Calculated properties

AcFeSbO6 in P-31c / r²SCAN+U / ab-plane hole mass: 3.0 mₑ / hole effective mass along [001]: 2.0 mₑ
orthorhombic K<sub>2</sub>LiPS<sub>4</sub> in Fddd / r²SCAN+rVV10 shifted to the HSE06 gap / refractive index n along [100] at λ = 589 nm: 1.99 / refractive index n<sub>b</sub> at 589 nm: 1.99 / refractive index along the c axis at 589 nm: 1.97
TiTaSb in I4/mmm, 121Sb Mössbauer spectrum / r2SCAN / isomeric shift of Sb referred to InSb: 2.35 mm/s / Sb quadrupole coupling constant: 0.96 mm/s / V<sub>zz</sub>(Sb): -2.19 ×10²¹ V/m² / EFG asymmetry parameter η at the Sb site: 0.08
orthorhombic Mg<sub>2</sub>MoGa<sub>3</sub> intermetallic in Cmcm / r2SCAN / size of the Mo NMR quadrupolar coupling C<sub>Q</sub>: 0.741 MHz / highest Mo NQR frequency: 0.196 MHz